First-principles data

Mg4HgSe5 (R3m) / r2SCAN / mass per unit volume 4.27 g/cm³ / formation energy ΔEcp relative to the most competing phases 12 meV per atom / cohesive energy per atom 3.21 eV atom⁻¹
Ga₂Te₃ (gallium(III) telluride) (No. 9) / a model fitted to full electron-phonon transport (PBEsol, on bands fitted to HSE06's, with spin-orbit coupling) / p-type PF_max (averaged over directions, model fitted to full electron-phonon matrix elements) 10 μW/(cm K²)
ThPtAl₆ (No. 123) / r2SCAN / formation energy per atom -0.6 eV atom⁻¹
LiAlSi2O6 (C2/c) / HSE06, of the electrons alone, at long wavelengths / linear birefringence 0.016 / optical refractive index 1.647; vs measured: size of the birefringence = 0.015 (spodumene (kunzite), single crystal, at 589 nm), refractive index = 1.68 (spodumene, at 589 nm, single value for birefringent crystal)
Rb₂VO₃ (No. 64) / r2SCANh / total magnetic moment per atom 0.0 Bohr magnetons per atom
AgHg₂AlTe₄ (No. 82), temperature: 300, grain: 20 / r2SCAN / κL along the highest-κ direction at 300 K (r2SCAN, BTE) 0.73 W/m·K / average LTC at 300 K excluding isotope scattering, from r2SCAN Boltzmann transport calculations 0.72 W/m·K / four-phonon contribution to the total scattering rate of heat-carrying phonons at 300 K (BTE, r2SCAN) 34.0 % / r2SCAN BTE mean free path Λ50 at 50% thermal conductivity accumulation at 300 K 78.3 nm / κL along a at 300 K (BTE, r2SCAN) 0.73 W/m·K / κL along b at 300 K (r2SCAN, phonon BTE) 0.73 W/m·K
BaZnPb (No. 194), (112̄4) slab / r2SCAN+rVV10 / VBM depth below vacuum 3.4 eV
Al₂C (No. 194) / r2SCAN / mass per unit volume 2.78 g/cm³ / formation energy ΔEcp relative to the most competing phases 101 meV per atom / cohesive energy per atom 5.00 eV atom⁻¹
Pt₃Ag₅ (No. 166) / r2SCAN / volume per atom 16 Å³ per atom
In2Sn3Bi2 (Pnnm) / r2SCAN+rVV10 / volume per atom 29 Å³ per atom
Zr₂PtAl₃ (No. 166) / r2SCAN / formation energy per atom -0.9 eV atom⁻¹
rhombohedral yttrium oxyfluoride (No. 166) / HSE06 / hole Fermi surface complexity factor (HSE06) 5.4 / mh* in the lightest direction (HSE06) 1.84 m₀ / min[E_VB1(k) − E_VB2(k)] for the top two valence bands near the VBM (HSE06) 0.40 eV / assured hole Fermi surface complexity factor (HSE06) 5.4 / assured hole DOS mass mdh calculated with the HSE06 hybrid functional 8.44 m₀
TlSc(SO₄)₂ (No. 164) / r2SCAN+rVV10 / volume per atom 15 Å³ per atom
Hf₄C₃N (No. 166) / r2SCAN / intermediate principal plasma energy normalized to the largest 1 / flat-surface absorptance averaged over the solar spectrum 55 % / light transmittance τv of a layer of thickness 10 nm under daylight illumination 48 % / −Re(ε)/Im(ε) at a wavelength of 800 nm 0.00 / reflectance (800 nm) 37 % / polarization contrast in reflectance at 800 nm 4 points
Gd₂GaSbO₇ (No. 74), compare: mixture / LDA / volume in the local-density approximation 11.91 Å³ per atom / E_f (LDA) -2.865 eV atom⁻¹ / largest magnetic moment on any atom from DFT-LDA 6.75 Bohr magnetons
InF₃ (indium fluoride) (No. 167) / rev-vdW-DF2 / formation energy per atom -2.6 eV atom⁻¹; vs measured: formation enthalpy = -1189 kJ/mol, or -3.081 eV/atom